InSn intermetallic (#221) | PBE (remark: doubtful: it includes the strain energy of another functional's geometry) | ΔEf: 0.1 eV per atom
Sr2AsH (#123), biaxially strained by -1% in the (001) plane | PBE | a: 5.045 Å | cell parameter along the c axis: 4.124 Å | ρ: 3.974 g cm⁻³ | average nearest-neighbour interatomic distance: 2.706 Å | shortest As–X distance (X in the first shell): 3.258 Å | maximum first-shell As–neighbour separation r_max: 3.258 Å